Simulation summary

Task: estimate the HSE06 result for a H interstitial in silver metagermanate [P2_12_12_1, #19].
Answer: trap level Et − Ev (0/+1) 1.23 eV and trap depth Ec − Et (0/+1) 0.09 eV

Task: estimate the r2SCAN result for the (0 0 1) face of Zn2MoO4(TeO3) [P2_1, #4] (Te-terminated, with O beneath, from the bulk band edges).
Answer: IP 7.02 eV

Task: estimate the r2SCAN result for the Zr10Si7 (0001) surface [P-31m, #162] (Zr3Si3-terminated, with Zr2Si beneath).
Answer: E_vac − EF 3.74 eV

Task: estimate the r2SCAN result for the thiospinel CuIr2S4 (1 1 1) surface [Fd-3m, #227] (Ir-terminated, with Cu beneath and, on the other side, Cu-terminated, with 3 S beneath).
Answer: mean surface energy γ 1.11 J/m^2 and mean tensile surface stress averaged over in-plane directions -0.6 N/m

Task: estimate the r2SCAN result for the manganese distannide (1 0 0) surface [I4/mcm, #140] (Sn-terminated, with Mn beneath).
Answer: mean of the two principal surface stresses (tension positive) 0.3 N/m

Q: What does PBE0 give for an O vacancy defect in ferroelectric orthorhombic hafnium oxide?
A: The trap level Et − Ev (+1/+2) is 4.11 eV, the trap level Et − Ev (0/+1) is 4.26 eV, the trap level Et − Ev (-1/0) is 5.73 eV and the trap level Et − Ev (-2/-1) is 5.92 eV.

Task: estimate the r2SCAN+rVV10 with HSE06 band edges result for a substitutional vanadium impurity at the Bi site in bismuthinite (bismuth sulfide) (site 4c at 0.01 0.25 0.17, in the growth that favours it most).
Answer: formation energy with the Fermi level at midgap 1.30 eV

Task: estimate the r2SCAN result for the BaZn13 (1 1 1) surface [Fm-3c, #226] (Ba-terminated, with 3 Zn beneath).
Answer: E_vac − EF 2.81 eV